Calculated properties

| Compound | Case | Functional | Remark | Initial-state chemical shift of the O 1s binding energy from its mean in the defect-free film [eV] | Initial-state O 1s core-level binding energy shift relative to the same atom in the defect-free structure [eV] |
|---|---|---|---|---|---|
| amorphous InGaZnO$_4$ generated with a cooling rate of 270 K/ps | O atom (bonded to 3 In and 1 Ga; 2.68 Å from the defect) at interstitial H (charge -1; as H on metal; nearest metals Ga at 1.6 Å, Ga at 2.3 Å, In at 2.5 Å, Ga at 3.0 Å and Ga at 3.2 Å) | r2SCAN | not checked against measurements; a learned potential made the glass; usually not the lowest form at this charge; without the cell's charged background, about 0.2 eV higher per unit of positive charge; with the core hole its sign may differ | 0.19 | -0.04 |